DFT results

Task: estimate the GGA-PBEsol result for BaScAgSe₃ [P2₁/m] (+1.6% biaxial strain in the (001) plane).
Answer: hole conductivity effective mass (directional harmonic mean) 0.444 mₑ, strain energy Es 2.964 meV/atom and average of the two in-plane principal stresses (tension taken as positive) 1.247 GPa